Simulation summary

Task: estimate the SevenNet-0 (machine-learned potential) result for Cu3InSn3Bi (Pmm2, orthorhombic) (1.5 GPa).
Answer: cell volume per atom 22.5 Å³/atom

Q: What does r2SCAN meta-GGA give for Cr4Mn3Ru (Pmmm)?
A: The formation enthalpy is 0.42 eV/atom.

Q: What does r2SCAN meta-GGA give for FeCo3Ni4 (Immm, orthorhombic)?
A: The D(E) averaged from about 0.2 eV below to about 0.2 eV above E_F is 0.788 states/eV per atom, the spin polarization near the Fermi level is -65.60 % and the maximum local spin moment is 2.942 μ_B.

Q: What does r²SCAN+rVV10 give for Mg2HfZrRh2Ga2 (P-4m2, tetragonal) (ordered, space group P-4m2, 100% unlike pairs)?
A: The D(E) averaged from about 0.4 eV below to about 0.4 eV above E_F is 0.422 states/eV per atom.